{"compound": "amorphous Ga-Zn oxide (Ga:Zn = 1:5)", "system": "Zn atom (bonded to 4 O; 2.08 Å from the defect) at an O vacancy (charge +2; the missing O was bonded to 4 Zn; nearest metals Zn at 2.1 Å, Zn at 2.6 Å, Zn at 2.7 Å, Zn at 2.8 Å and Zn at 3.4 Å)", "method": "HSE06 on r²SCAN geometries", "remark": "such values missed their lab check; a learned potential made the glass", "quadrupole coupling C_Q of ⁶⁷Zn [MHz]": 36.8}
{"compound": "amorphous In-Ga-Zn oxide (In:Ga:Zn = 3:1:1)", "system": "O atom (bonded to 3 In and 1 Zn; 3.79 Å from the defect) at an O vacancy (charge 0; the missing O was bonded to 3 In and 1 Zn; nearest metals In at 1.8 Å, In at 2.1 Å, Zn at 2.4 Å, In at 2.4 Å and Ga at 2.9 Å)", "method": "LAK on r²SCAN geometries", "remark": "such values missed their lab check; a learned potential made the glass", "quadrupole coupling C_Q of ¹⁷O [MHz]": 1.62}
{"compound": "rutile GeO2 (P42/mnm) with a 2.08% Ta fraction on the Ge sublattice (7.5×10²⁰ cm⁻³)", "system": "periodically doped with neutral impurities, r2SCAN cell parameters from before doping, excluding SOC", "method": "TASK on r²SCAN geometries", "remark": "not checked against measurements", "shift of the valence band edge on doping (aligned at the host's cores) [eV]": -0.011, "spectral weight kept by the valence band edge [%]": 99, "share of the valence band edge on Ta [%]": 0.0, "spin splitting of the valence band edge (minority minus majority) [eV]": -0.002, "shift of the conduction band edge on doping (aligned at the host's cores) [eV]": 0.101, "spectral weight kept by the conduction band edge [%]": 84}
{"compound": "Co_i in amorphous GeSe", "system": "mean of per-cell minimum-energy sites", "method": "DD-PBE0 on r²SCAN geometries", "remark": "not checked against measurements; a learned potential made the glass; an electronic state is unsure; charge or spin leaves the guest in some cells", "transition level above valence band (+1/0) [eV]": 0.49}
{"compound": "a-SiOₓ (x = 1.75, Si40O70 model)", "system": "reaction Si-O + HBr → Si-Br + H-O of one molecule with one Si-O bond, for one representative 1.63 Å Si–O bond, attacked Si coordinated by 4 O, leaving O by 2 Si, Si–O–Si angle 137°", "method": "PBE0-D3(BJ) on r²SCAN+rVV10 geometries", "remark": "not checked against measurements; the glass is a bond-switching model", "energy of the molecule beside the bond before it reacts (relative to the free gas and the empty glass) [eV]": -0.16}
{"compound": "bare, siloxane-bridged (0001) surface of α-quartz SiO2", "system": "reaction SiH(NMe2)3 → SiH(NMe2)2* + NMe2* (dissociative adsorption), computational cell spanning 1.44 nm^2", "method": "HSE06-D3(BJ)//r²SCAN+rVV10 with a ωB97M-V cluster correction", "remark": "r2SCAN+rVV10 missed its lab check on barriers; another bond may react more easily; may be largely strain", "reverse barrier [eV]": 0.12}
{"compound": "In-Ga-O in the amorphous phase (In:Ga at. ratio 1:5)", "system": "O atom (bonded to 3 Ga; 2.99 Å from the defect) at an O vacancy (charge 0; the missing O was bonded to 3 Ga; nearest metals Ga at 1.4 Å, Ga at 1.6 Å, Ga at 2.8 Å, Ga at 3.2 Å and Ga at 3.4 Å)", "method": "HSE06 on r²SCAN geometries", "remark": "such values missed their lab check; a learned potential made the glass", "quadrupole coupling C_Q of ¹⁷O [MHz]": 6.80}
{"compound": "SiC", "space_group": "P63mc", "system": "Mo on Si's site at the threading edge (a-type) dislocation, 4H polytype, Burgers vector 1/3⟨11-20⟩, line along [0001], glide plane (1-100), lowest core structure found, one defect per 10.1 Å of line", "method": "r2SCAN meta-GGA", "distance from Mo to its nearest atom (at the core, charge 0) [Å]": 1.87, "Löwdin charge of Mo (at the core, charge 0) [e]": 0.93, "Hirshfeld moment of Mo (at the core, charge 0) [μB]": 1.08, "distance of its best site from the core's centre (charge 0) [Å]": 0.8, "excess Voronoi volume of its best site in the clean core (charge 0) [%]": 36.3}
{"compound": "MoP", "space_group": "P-6m2", "system": "Nb migration by the vacancy mechanism, on Mo's site, paired with a vacancy of Mo", "method": "r2SCAN meta-GGA", "remark": "not checked against measurements; a structure wasn't relaxed in its final electronic state; activation energies built on it missed their lab check", "migration barrier (within the (001) plane) [eV]": 4.05, "upper bound on the migration barrier (in all three dimensions) [eV]": 5.40, "top of the highest hop in which the guest moves (above the lowest guest-vacancy pair) [eV]": 3.75}
{"compound": "TiSi", "space_group": "Pnma", "system": "Cu interstitial defect", "method": "RPBE on r²SCAN geometries", "remark": "not checked against measurements", "solution energy (against bulk Cu) [eV]": 2.57}
{"compound": "gaseous Cr(OH)2", "system": "name: dihydroxochromium", "method": "binary-encounter-Bethe (BEB) theory on G0W0 levels//ωB97X-D3(BJ)", "remark": "not checked against measurements", "peak total electron-impact ionization cross section [Å²]": 8.42, "electron energy at the peak of the ionization cross section [eV]": 93}
{"compound": "a single W adatom on Cu(100) with Cr in a quarter of its top layer", "method": "r²SCAN+rVV10", "remark": "this method missed its lab check on metal adatoms; the adatom is metastable, as it's lower once it enters or rearranges the surface; functionals disagree on its spin; the added element's arrangement is assumed", "adsorption energy from the free atom (negative if bound) [eV]": -4.306}
{"compound": "Ge", "space_group": "Fd-3m", "system": "Pd on Ge's site at the perfect screw dislocation, Burgers vector 1/2⟨110⟩, line along ⟨110⟩, core structure: glide set, reconstructed with a double period, one defect per 16.1 Å of line", "method": "HSE06 on r²SCAN geometries", "remark": "the same calculation in r2SCAN missed its lab check in Si; an electronic state is unsure", "binding energy to the dislocation (positive if they attract, Fermi level 0.17 eV above the valence band) [eV]": 1.56, "binding energy to the dislocation (positive if they attract, Fermi level 0.42 eV above the valence band) [eV]": 1.56}
{"compound": "hydroxylated m-ZrO2(001) (7.5 bridging OH nm⁻²)", "system": "reaction O-H* + ZnEt2 → O-ZnEt* + C2H6 (first ligand exchange), computational cell spanning 1.07 nm^2", "method": "transition-state theory on r²SCAN+rVV10", "remark": "this method missed its lab check on barriers", "log10 of the rate constant of crossing the barrier in s⁻¹ (from the adsorbed state, 100 °C)": 6.5, "log10 of the rate constant of crossing the barrier in s⁻¹ (from the adsorbed state, 200 °C)": 7.8, "log10 of the rate constant of crossing the barrier in s⁻¹ (from the adsorbed state, 300 °C)": 8.6, "log10 of the rate constant of crossing the barrier in s⁻¹ (from the adsorbed state, 400 °C)": 9.2}
{"compound": "bare Ga2O3(010) in its β phase", "system": "ordered monolayer of the carboxylic acid C11H5F17O2 (R-COOH → RCOO* + H*, R = 1H,1H,2H,2H-perfluorodecyl, H* on a surface anion)", "method": "optB88-vdW on rev-vdW-DF2 geometries", "remark": "not checked against measurements; the uncoated surface has a lower, rebuilt form; a small difference, which magnifies errors", "reaction energy per added molecule (on going from 1.46 to 2.91 per nm², negative if favourable) [eV]": -3.2}
{"compound": "amorphous In-Ga-Zn oxide (In:Ga:Zn = 2:3:1)", "system": "O atom (neighbours Ga at 1.88 Å (which has 4 O), In at 2.13 Å (5 O), In at 2.17 Å (6 O); 2.78 Å from the defect) at an O vacancy (charge +2; the missing O was bonded to 2 In, 1 Ga and 1 Zn; nearest metals In at 2.0 Å, Zn at 2.0 Å, In at 2.4 Å, Ga at 2.6 Å and Ga at 3.6 Å)", "method": "LAK ΔSCF on r²SCAN geometries", "remark": "not checked against measurements; a learned potential made the glass; without the cell's charged background, about 0.2 eV higher per unit of positive charge", "core-level O 1s binding-energy shift (relative to its element's mean in the defect-free film) [eV]": -0.26}